Simulation summary

At the transition-state theory on ωB97M-V//r2SCAN+rVV10 level, the reaction Mo(cht)(CO)3 → Mo(cht)(CO)2* + CO (Mo(cht)(CO)3 = tricarbonyl(cycloheptatriene)molybdenum) at a full inhibitor layer of bis(dimethylamino)dimethylsilane (bound by SiMe2(NMe2)2 + H* → SiC4H12N* + C2H7N; 1.8 per nm²), less one molecule per cell, on a-Al<sub>2</sub>O<sub>3</sub> (7.2 OH/nm²) (1.11 nm² surface unit cell, gas-phase pressure of 10 Pa) (remark: not checked against measurements; one patch of a glass that a learned potential made; the slab has a lower form; with estimated vibrations) shows a lg(r<sub>net</sub> / s⁻¹) per site, competing pathways excluded, T = 150 °C of -7.4, a lg(r<sub>net</sub> / s⁻¹) per site, competing pathways excluded, T = 250 °C of -6.4 and a lg(r<sub>net</sub> / s⁻¹) per site, competing pathways excluded, T = 350 °C of -5.7.
At the ωB97M-V//ωB97X-D3(BJ) level, gaseous CrCp⁺ (cation of: (cyclopentadienyl)chromium) shows a GS spin multiplicity of 5.
According to r2SCAN + transition-state theory, amorphous Ga-Zn-O (Ga:Zn = 2:1) containing one interstitial H<sub>2</sub> molecule (void-adjacent site average) (remark: a learned potential made the glass; not checked against measurements) has a lg of the lowest-barrier H<sub>2</sub> → metal–H + hydroxyl rate in s⁻¹, 0 charge state, 100 °C of 2.6, a lg of the lowest-barrier H<sub>2</sub> → metal–H + hydroxyl rate in s⁻¹, 0 charge state, 250 °C of 5.2 and a lg of the lowest-barrier H<sub>2</sub> → metal–H + hydroxyl rate in s⁻¹, 0 charge state, 400 °C of 6.6.
At the LDA on r2SCAN+rVV10 geometries level, a slab model of the tetragonal Hf<sub>0.5</sub>Zr<sub>0.5</sub>O<sub>2</sub> (001) surface (P42/nmc, free-standing, 6 cation layers) (indexing cell: 3.6 × 3.6 × 5.2 Å, cation order: alternating Hf/Zr planes, NH<sub>3</sub> coverage: 1 per 26 Å² cell on each face) (remark: not checked against measurements) shows an E(parent bulk) − E(monoclinic P21/c bulk) of 84.5 meV per cation.
According to r2SCAN+rVV10, the etch step (*N)2(*NH)Si(OH) + HCl(g) → (*N)2(*NH)SiCl + H2O(g) (HCl replacing OH) on (0001) surface of β-Si<sub>3</sub>N<sub>4</sub> terminated by NH<sub>2</sub> (6.0 nm⁻²) and NH (6.0 nm⁻²) (A<sub>cell</sub> = 1.50 nm²) has an equilibrium length of the product's new Si-Cl bond of 2.10 Å.
At the ωB97M-V/SMD//B3LYP-D4 level, aqueous-phase scission of the titanium–oxygen bond in Ti(OH)<sub>2</sub>F-OTi(OH)<sub>3</sub> (a molecular model for TiO<sub>2</sub>) by HF (3 added explicit waters, c(etchant) = 1 mol/L, via initial addition of the new group to the metal) (remark: this method missed its lab check; the change with temperature is unreliable; the metal has fewer neighbors than in many solids, so may react far more easily than its film; the metal may hold too few waters; ωB97M-V's barriers on metals are below measured ones; forms with a further bridge, which can be much lower, were left out) shows a Gibbs energy of activation at 80 °C taken as the largest increase from the reactants or any preceding minimum of 46.6 kJ mol⁻¹ and a base-10 logarithm of the per-bond Eyring rate in s⁻¹ at 80 °C and an etchant concentration of 1 mol L⁻¹ of 6.0.
At the transition-state theory on r2SCAN+rVV10 level, MoCl5 adsorbed on a full inhibitor layer of 1,2,4-triazole (bound by triazole + OH* → C2H2N3* + H2O; 3.4 per nm²) on amorphous SiO2 with 4.1 OH per nm² (1.45 nm² cell) (remark: not checked against measurements; one patch of a glass that a learned potential made; the slab has a lower form; with estimated vibrations) shows a k<sub>B</sub> T² d ln k<sub>des</sub>/dT for molecular desorption at 400 °C of 1.44 eV, a log10(A<sub>des</sub> / s⁻¹) for molecular desorption at 400 °C of 18.6, a log10 k<sub>des</sub> (k<sub>des</sub> in s⁻¹) for desorption of the intact molecule at 250 °C of 4.7, a log10 k<sub>des</sub> (k<sub>des</sub> in s⁻¹) for desorption of the intact molecule at 400 °C of 7.8 and a log10 k<sub>des</sub> (k<sub>des</sub> in s⁻¹) for desorption of the intact molecule at 550 °C of 9.8.
At the PBE0-D3(BJ)//ωB97X-D3(BJ) level, gaseous WOF (name: fluorooxotungsten) (remark: not checked against measurements) shows an ionization energy without geometry relaxation of 9.56 eV, an adiabatic ionization energy of 8.83 eV and a vertical electron affinity EA_v of 1.59 eV.
According to ωB97X-D3(BJ), gaseous HfCp2F2⁺ (doublet, cation of: bis(cyclopentadienyl)difluorohafnium) has a ZPE of 4.706 eV.
According to harmonic transition-state theory on r2SCAN+rVV10//rev-vdW-DF2, SiCl<sub>2</sub>I<sub>2</sub>(ads) → SiClI<sub>2</sub>(ads) + Cl(ads) on Si-terminated PtSi(011) (axes b < a < c) (remark: the same calculation in rev-vdW-DF2 missed its lab check on barriers; further bonds break past the saddle) has a log10 of the reaction probability per incident gas molecule at 300 °C of -2.1.
According to PBEsol (partly with r2SCAN force constants) + T-matrix and Boltzmann transport, a gallium-on-magnesium substitution in magnesium oxide in Fm-3m (1×10²⁰ cm⁻³ of defects in the +1 charge state, neglecting phonon-carrier scattering) (remark: the same calculation in r2SCAN missed its lab check on dopants that give free carriers; the defect's scattering is probably a little low) has a κ<sub>L</sub> (300 K, boundary MFP 20 nm) of 17.7 W m⁻¹ K⁻¹, a κ<sub>L</sub> (300 K, boundary MFP 100 nm) of 27.5 W m⁻¹ K⁻¹ and a κ<sub>L</sub> (300 K, boundary MFP 1000 nm) of 36.2 W m⁻¹ K⁻¹.
At the PBEsol ΔSCF on HSE06 geometries level, an O atom (bonded to 2 Zr at 2.03 to 2.09 Å and 1 Hf at 2.12 Å; 4.1 Å into the amorphous Hf0.5Zr0.5O2 from the SiO2/Hf0.5Zr0.5O2 interface nearest the channel's upper face) in a stack of Hf0.5Zr0.5O2/SiO2 on Si(001) (remark: atoms' shifts narrowly missed their lab check; one small model of the interface; a final state kept from drawing electrons into an empty level; includes this model's interface dipole) shows an O 1s BE shift (vs. mean line inside the a-SiO<sub>2</sub> on top of the channel) of -1.13 eV, an initial-state O 1s CLS vs. the mean line inside a-SiO<sub>2</sub> on the upper channel face of 0.28 eV and a final-state term of ΔBE(O 1s) vs. avg. BE inside a-SiO<sub>2</sub> on the channel's top side of -1.41 eV.
According to BEEF-vdW on rev-vdW-DF2 geometries, an ordered monolayer of the phosphonic acid C10H6F17O3P (R-PO(OH)2 → RPO3* + H2, R = 1H,1H,2H,2H-perfluorodecyl) on bare Cu(111) (remark: this kind of calculation missed its lab check) has a surface coverage that minimizes the energy per molecule (out of 2.6, 3.04 and 3.64) of 3.64 molecules/nm².
At the transition-state theory on r2SCAN+rVV10 level, SiH3Cl adsorbed on H-terminated Si(100)-(2×1), one H per surface dimer atom (1.18 nm² surface unit cell, gas-phase pressure of 10 Pa) (remark: not checked against measurements) shows a log10 of the equilibrium fractional coverage by the intact molecule at 250 °C, ignoring reactions of -9.4.
According to rev-vdW-DF2, the reaction Ru(tmm)(CO)3* → Ru(CH2C(CH)CH2)(CO)3* + H* on Al-terminated RuAl(100) (tmm: trimethylenemethane) (remark: this method puts whole depositions too far uphill) has an energy of reaction with all species adsorbed separately of -1.30 eV.
At the ωB97X-D3(BJ) level, gaseous Mo(CO)2(NO)⁺ (singlet, cation of: dicarbonyl(nitrosyl)molybdenum) shows a ZPE of 0.697 eV, a harmonic frequency of the softest vibrational mode of 90 1/cm and a highest harmonic vibrational frequency of 2234 1/cm.
According to PW6B95-D3(BJ)//ωB97X-D3(BJ), the vapor-phase conversion of WCl<sub>6</sub> and Zn(C<sub>2</sub>H<sub>5</sub>)<sub>2</sub> into W(C<sub>2</sub>H<sub>5</sub>)Cl<sub>5</sub> and Zn(C<sub>2</sub>H<sub>5</sub>)Cl by exchange of ligands (remark: not checked against measurements) has an enthalpy change from reactants to products at 298 K of -65.4 kJ mol⁻¹.
According to ωB97X-D3(BJ), gaseous CI⁺ (singlet, cation of: iodomethylidyne radical) has a C–I distance of 1.886 Å.
At the r2SCAN+rVV10 level, P42/nmc ZrO<sub>2</sub> containing 3.12 cation% Sn and non-compensating O vacancies on 1.56% of the O sublattice (no applied stress, one SQS realization with cell contents Zr<sub>31</sub>SnO<sub>63</sub>) (remark: this method missed its lab check) shows a mean static dielectric constant at fixed strain of 47.3, a minimum principal static dielectric constant (clamped, constant strain) of 19.1, a middle principal static relative permittivity at fixed strain of 60.9 and a largest principal static dielectric constant at fixed strain of 61.8.
According to PBEsol, polar orthorhombic (Pca21) ZrO2 with Mg on 3.12% of the cation sites and W on 3.12% of the cation sites (stress-free, one quasi-random Zr30MgWO64 cell) (remark: not checked against measurements) has an a lattice parameter of 5.251 Å, a unit-cell parameter b of 5.042 Å and a unit-cell parameter c of 5.065 Å.
According to RPBE//r2SCAN+rVV10, the reaction O-H* + O-Hf(NMe2)3* → (O)2Hf(NMe2)2* + HNMe2 (later ligand exchange; following O-H* + Hf(NMe2)4 → O-Hf(NMe2)3* + HNMe2; the grafted Hf is bonded to one O and one OH of the surface) on amorphous HfO2 with 6.7 OH per nm² (1.19 nm² cell) (remark: not checked against measurements; one patch of a glass that a learned potential made) has a net reaction energy to the desorbed, separated products of -0.68 eV, a ΔE<sub>r</sub> at the best site identified, products at infinite separation of -0.74 eV, an energy of reaction to the adsorbed products (desorption not included) of -0.30 eV and a desorption energy E<sub>des</sub> (gaseous product) of -0.38 eV.
At the r2SCAN on r2SCAN+rVV10 geometries level, the reaction P-O + H2O → P-OH + H-O of one molecule with one P-O bond in BPSG with an atomic ratio B:P:Si = 3:2:14 (modeled as Si<sub>28</sub>B<sub>6</sub>P<sub>4</sub>O<sub>75</sub>) (attack on P with 4 O ligands, at one bond of length 1.57 Å selected for a low TS, leaving O attached to 1 P and 1 Si at 128° relative to the bond) (remark: the same calculation in r2SCAN+rVV10 missed its lab check on reaction energies; the glass is a bond-switching model) shows a net reaction energy E<sub>rxn</sub> (reference: molecule in vacuum and empty glass matrix, negative values favorable) of -0.11 eV.
According to r2SCAN, wurtzite-structure GaN with 4.17% of its cation sites occupied by Lu (no applied stress, one SQS realization with cell contents Ga<sub>46</sub>Lu<sub>2</sub>N<sub>48</sub>) (remark: not checked against measurements) has a static dielectric constant perpendicular to c at fixed strain of 9.76 and a static dielectric tensor component ε<sub>33</sub> at fixed strain of 10.85.
At the rev-vdW-DF2 level, the reaction Al(CH3CH(CH2)CH3)3* → Al(CH3CH(CH2)CH3)2* + CH3CH(CH2)CH3* on Al/Ni-terminated NiAl(110) precovered with 12.2 Al per nm² (slab cell with a surface area of 1.64 nm²) (remark: this method missed its lab check on clean surfaces' barriers) shows a barrier height from the adsorbed reactant to the transition state of 0.03 eV, a transition-state level on the energy profile, with the gas-phase reactant as zero of -1.11 eV and a change in apparent activation energy relative to the clean surface, both measured from the gas phase of 0.05 eV.